## Ag2GeS3 [Imm2, orthorhombic]
PET-OMAD-S (machine-learned potential) results
modulus of rigidity (Hill average): 15.04 GPa
polycrystalline Young's modulus (Hill): 41.72 GPa
VRH Poisson's ratio: 0.387
longitudinal sound velocity vl (polycrystalline): 4.062 km/s
polycrystalline transverse sound velocity: 1.746 km/s
θD from elastic constants: 211.0 K

## Ta2Ir2Au [P4/mbm]
SevenNet-l3i5 (machine-learned potential) results
modulus of rigidity (Hill average): 39.51 GPa
polycrystalline Young's modulus (Hill): 112.1 GPa
elastic stiffness c11: 249.0 GPa
elastic stiffness c12: 215.5 GPa
elastic stiffness c13: 212.6 GPa
elastic stiffness c33: 290.5 GPa

## Mg2Cd2HgS5 [Cm]
MACE-MPA-0 (machine-learned potential) results
modulus of rigidity (Hill average): 16.23 GPa
polycrystalline Young's modulus (Hill): 44.09 GPa
VRH Poisson's ratio: 0.358
longitudinal sound velocity vl (polycrystalline): 4.190 km/s
polycrystalline transverse sound velocity: 1.968 km/s
θD from elastic constants: 225.1 K

## CdAl2Ir21 [Immm, orthorhombic]
PET-MAD-S 1.6 (machine-learned potential) results
modulus of rigidity (Hill average): 141.2 GPa
polycrystalline Young's modulus (Hill): 357.8 GPa
Γ-point frequency of the computational cell's topmost phonon branch: 266.9 1/cm
formation energy referenced to the Fm-3m phases of Ir7Cd and Ir7Al: -9.281 meV/atom
VRH Poisson's ratio: 0.267
longitudinal sound velocity vl (polycrystalline): 4.675 km/s